tetragonal Li2BaBi2 (space group P4/nmm, tetragonal)
functional: r2SCAN
modulus of elasticity in shear: 17 GPa
elastic modulus (E): 44 GPa